{"compound": "IrO2(NO2)(NO3)", "space_group": "P312", "method": "r2SCAN+rVV10", "mass per unit volume [g/cm³]": 4.46, "energy above the convex hull of competing phases [meV per atom]": 140, "energy of cohesion [eV atom⁻¹]": 4.02, "DOS at EF [per eV per atom]": 0.27}
{"compound": "tetragonal CuSrO", "space_group": "P4/nmm, No. 129", "method": "r²SCAN", "mass per unit volume [g/cm³]": 5.96, "energy above the convex hull of competing phases [meV per atom]": 59, "energy of cohesion [eV atom⁻¹]": 4.77, "DOS at EF [per eV per atom]": 0.12}
{"compound": "monoclinic HfFeMnN₃", "space_group": "C2/m, No. 12", "method": "r²SCAN", "mass per unit volume [g/cm³]": 8.50, "energy above the convex hull of competing phases [meV per atom]": 107, "energy of cohesion [eV atom⁻¹]": 5.62}
{"compound": "cubic Ta₂ZnN₄", "space_group": "Fd-3m, No. 227", "method": "r²SCAN", "mass per unit volume [g/cm³]": 9.66, "energy above the convex hull of competing phases [meV per atom]": 30, "energy of cohesion [eV atom⁻¹]": 6.21}
{"compound": "tetragonal InNaSe₂", "space_group": "I4₁/amd, No. 141", "method": "r2SCAN+rVV10", "mass per unit volume [g/cm³]": 5.18, "energy above the convex hull of competing phases [meV per atom]": 56, "energy of cohesion [eV atom⁻¹]": 3.25}
{"compound": "monoclinic CoAg₄S₃", "space_group": "Pc, No. 7", "method": "r2SCAN+rVV10", "mass per unit volume [g/cm³]": 6.84, "energy above the convex hull of competing phases [meV per atom]": 52, "energy of cohesion [eV atom⁻¹]": 3.55, "DOS at EF [per eV per atom]": 0.09}
{"compound": "anatase titanium(IV) oxide", "space_group": "I4₁/amd, No. 141", "experiment": "density = 3.9 g/cm³ (anatase, theoretical density), cohesive energy = 6.5625 eV per atom (anatase, 0 K)", "method": "r2SCAN+rVV10", "mass per unit volume [g/cm³]": 3.91, "energy of cohesion [eV atom⁻¹]": 6.91}
{"compound": "Mn3F8", "space_group": "Cmmm", "method": "r2SCAN+U", "mass per unit volume [g/cm³]": 3.32, "energy above the convex hull of competing phases [meV per atom]": 20, "DOS at EF [per eV per atom]": 0.13}
{"compound": "cubic AlIrHfMg", "space_group": "F-43m, No. 216", "method": "r²SCAN", "mass per unit volume [g/cm³]": 10.80, "energy above the convex hull of competing phases [meV per atom]": 53, "energy of cohesion [eV atom⁻¹]": 5.43}
{"compound": "monoclinic NiLaKN₂", "space_group": "C2/m, No. 12", "method": "r²SCAN", "mass per unit volume [g/cm³]": 4.44, "energy above the convex hull of competing phases [meV per atom]": 61, "energy of cohesion [eV atom⁻¹]": 4.45, "DOS at EF [per eV per atom]": 0.39}
{"compound": "triclinic In₂FeSe₃S", "space_group": "P1, No. 1", "method": "r2SCAN+rVV10", "mass per unit volume [g/cm³]": 5.24, "energy above the convex hull of competing phases [meV per atom]": 12, "energy of cohesion [eV atom⁻¹]": 3.68, "DOS at EF [per eV per atom]": 0.04}
{"compound": "triclinic In₂SbTe₅", "space_group": "P1, No. 1", "method": "r2SCAN+rVV10", "mass per unit volume [g/cm³]": 5.87, "energy above the convex hull of competing phases [meV per atom]": 27, "energy of cohesion [eV atom⁻¹]": 2.85, "DOS at EF [per eV per atom]": 0.05}
{"compound": "MnFe4N5", "space_group": "Imm2", "method": "r²SCAN", "mass per unit volume [g/cm³]": 5.32, "energy of cohesion [eV atom⁻¹]": 4.79, "DOS at EF [per eV per atom]": 0.305}
{"compound": "CrB", "space_group": "Cmcm", "experiment": "density = 6.11 g/cm³ (orthorhombic, theoretical density)", "method": "r²SCAN", "mass per unit volume [g/cm³]": 6.31, "energy above the convex hull of competing phases [meV per atom]": 7, "energy of cohesion [eV atom⁻¹]": 5.26, "DOS at EF [per eV per atom]": 0.53}
{"compound": "cubic spinel zinc orthogermanate", "system": "NSP calculation", "experiment": "Zn2GeO4 (R-3): density = 4.823 g/cm³", "method": "r²SCAN", "mass per unit volume [g/cm³]": 6.15, "energy of cohesion [eV atom⁻¹]": 4.31}
{"compound": "MgMo4O8", "space_group": "C2", "method": "r2SCAN+U", "mass per unit volume [g/cm³]": 5.24, "energy above the convex hull of competing phases [meV per atom]": 139}
{"compound": "monoclinic Tl₂PoTe₃", "space_group": "C2/m, No. 12", "method": "r²SCAN", "mass per unit volume [g/cm³]": 7.65, "energy above the convex hull of competing phases [meV per atom]": -6, "energy of cohesion [eV atom⁻¹]": 2.40}
{"compound": "SrPdIn4", "space_group": "Cmcm", "method": "r²SCAN", "mass per unit volume [g/cm³]": 7.32, "energy above the convex hull of competing phases [meV per atom]": 0, "energy of cohesion [eV atom⁻¹]": 3.13, "DOS at EF [per eV per atom]": 0.33}
{"compound": "monoclinic Sc₂PdBaO₆", "space_group": "P2₁/c, No. 14", "method": "r²SCAN", "mass per unit volume [g/cm³]": 5.19, "energy above the convex hull of competing phases [meV per atom]": 72, "energy of cohesion [eV atom⁻¹]": 5.81}
{"compound": "tetragonal Nb₉O₁₄", "space_group": "P4mm, No. 99", "method": "r²SCAN", "mass per unit volume [g/cm³]": 6.12, "energy of cohesion [eV atom⁻¹]": 6.66, "DOS at EF [per eV per atom]": 0.212}
{"compound": "WOI2", "space_group": "Cmce", "method": "r2SCAN+rVV10", "mass per unit volume [g/cm³]": 6.06, "energy above the convex hull of competing phases [meV per atom]": 128, "energy of cohesion [eV atom⁻¹]": 4.34}
{"compound": "orthorhombic HfScLaO₅", "space_group": "Pnma, No. 62", "method": "r²SCAN", "mass per unit volume [g/cm³]": 7.22, "energy above the convex hull of competing phases [meV per atom]": 91, "energy of cohesion [eV atom⁻¹]": 7.33}
{"compound": "triclinic Tc₃W₄MnCs₄O₁₈F₆", "space_group": "P1, No. 1", "method": "r2SCAN+U", "mass per unit volume [g/cm³]": 5.93, "DOS at EF [per eV per atom]": 0.066}
{"compound": "rhombohedral MoTi₂CuO₆", "space_group": "R3, No. 146", "method": "r2SCAN+U", "mass per unit volume [g/cm³]": 5.31, "energy above the convex hull of competing phases [meV per atom]": 103}